Calculated properties

| Compound | Symmetry | System | Functional | Remark | Result | lab value |
|---|---|---|---|---|---|---|
| TaSi4C5 | P3m1 | - | GGA-PBE | - | unit cell dimension a 3.152 angstrom; length of lattice vector c 13.14 angstrom | - |
| GaAl2As3 | Imm2 | P-on-As substitution (P_As) (next to 2 Al and 2 Ga), 1 out of 15 | GGA-PBEsol | - | unit cell dimension a 4.002 angstrom; b 12.01 angstrom; length of lattice vector c 5.659 angstrom; average distance from the dopant site to its 4 nearest neighbors 2.384 angstrom; per-atom volume change ΔV/V0 -0.801 % | - |
| WTaGe2Si2 | F222 | - | r²SCAN | - | unit cell dimension a 4.747 angstrom; b 8.788 angstrom; length of lattice vector c 8.635 angstrom; D_calc 10.44 g/cc; avg. NN distance rNN 2.541 angstrom; mean W–neighbor distance (14 nearest neighbors) 2.903 angstrom | - |
| zinc-blende GaN | F-43m | - | GGA-PBEsol | - | unit cell dimension a 4.497 angstrom | a = 4.52 Å (β) |
| Zn2GeSiN4 | Pc | - | GGA-PBEsol | - | unit cell dimension a 5.116 angstrom; b 6.336 angstrom; length of lattice vector c 5.346 angstrom; D_calc 5.510 g/cc; avg. NN distance rNN 1.849 angstrom; conventional unit-cell parameter β 90.02 degrees | - |
| Zn6S5Se | P3m1 | As substituting for S (site 4 of 5), 1 in 15 | GGA-PBEsol | - | unit cell dimension a 3.821 angstrom; length of lattice vector c 18.89 angstrom; average distance from the dopant site to its 4 nearest neighbors 2.383 angstrom; per-atom volume change ΔV/V0 0.902 % | - |
| Bi2FeAlO6 | R3 | Ru substituting for Fe, 1 in 4 | GGA-PBEsol | not the ground state | unit cell dimension a 5.482 angstrom; length of lattice vector c 13.48 angstrom; average distance from the dopant site to its 6 nearest neighbors 2.025 angstrom; per-atom volume change ΔV/V0 -0.239 % | - |
| MnPtSb | F-43m | Ge-on-Sb substitution (Ge_Sb), 1 out of 8 | GGA-PBE | - | unit cell dimension a 6.191 angstrom; average distance from the dopant site to its 4 nearest neighbors 2.608 angstrom; per-atom volume change ΔV/V0 -1.763 % | - |
| MgZnTe2 | P-4m2 | As substituting for Te, 1 in 16 | r²SCAN | - | unit cell dimension a 4.405 angstrom; length of lattice vector c 6.311 angstrom; average distance from the dopant site to its 4 nearest neighbors 2.493 angstrom; per-atom volume change ΔV/V0 -1.477 % | - |
| rhombohedral BiAlO3 | R3c | Sn-on-Al substitution (Sn_Al), 12.5% Sn substitution | GGA-PBEsol | - | unit cell dimension a 5.421 angstrom; length of lattice vector c 13.39 angstrom; average distance from the dopant site to its 6 nearest neighbors 2.039 angstrom; per-atom volume change ΔV/V0 3.282 % | - |
| Cd2Zn3S3Te2 | R3m | In substituting for Cd (next to 1 S and 3 Te), 25% In | GGA-PBE | - | unit cell dimension a 4.174 angstrom; length of lattice vector c 52.69 angstrom; average distance from the dopant site to its 4 nearest neighbors 2.862 angstrom; per-atom volume change ΔV/V0 1.305 % | - |
| NaGaSSe | P3m1 | - | GGA-PBE | - | unit cell dimension a 3.730 angstrom; length of lattice vector c 6.869 angstrom; D_calc 4.087 g/cc; avg. NN distance rNN 2.649 angstrom; mean Na–neighbor distance (8 nearest neighbors) 3.075 angstrom | - |
| In3Ga2N5 | Cm | Zr-on-In substitution (Zr_In) (site 1 of 3), 1 out of 9 | GGA-PBEsol | - | unit cell dimension a 11.31 angstrom; b 3.374 angstrom; length of lattice vector c 8.326 angstrom; average distance from the dopant site to its 4 nearest neighbors 2.072 angstrom; per-atom volume change ΔV/V0 0.659 % | - |
| GeSi7 | R3m | Sb substituting for Ge, 1 in 4 | GGA-PBEsol | - | unit cell dimension a 3.881 angstrom; average distance from the dopant site to its 4 nearest neighbors 2.558 angstrom; per-atom volume change ΔV/V0 1.117 % | - |
| InAlS3 | R-3 | Cd-on-In substitution (Cd_In), 25% Cd substitution | GGA-PBE | - | unit cell dimension a 6.349 angstrom; average distance from the dopant site to its 6 nearest neighbors 2.721 angstrom; per-atom volume change ΔV/V0 0.274 % | - |
| BiInSe3 | - | sheet | GGA-PBE | - | unit cell dimension a 4.080 angstrom; b 7.126 angstrom; thickness between the outermost atoms 6.805 angstrom | - |